## ordered K2Mg0.5Cd0.5O2 (No. 23)
r2SCAN results
density: 3.28 g/cm³
energy above competing phases: 32 meV/atom
cohesive energy: 3.34 eV/atom

## LiAuI4O12 (No. 2)
r2SCAN results
density: 5.47 g/cm³
cohesive energy: 2.86 eV/atom

## PrP (Fm-3m)
PBEsol results
density: 5.63 g/cm³
states at Fermi level: 0.12 per eV per atom
expt.: density 5.72 g/cm³

## Mo2Zr Laves phase
PBE results
density: 8.52 g/cm³
energy above competing phases: -124 meV/atom
cohesive energy: 6.41 eV/atom
states at Fermi level: 0.54 per eV per atom
expt.: density 8605 kg/m³ (C15 Laves, polycrystal, X-ray density)